Computed values

Compound & Space group & Theory & Energy relative to fcc [meV/atom] \\
\hline
Rh & Im-3m & PET-OMat-S (machine-learned potential) & 354.5 \\
krypton & Im-3m, no. 229 & SCAN+rVV10 & 7.99 \\
xenon & Fmmm, no. 69 & LDA & 27.38 \\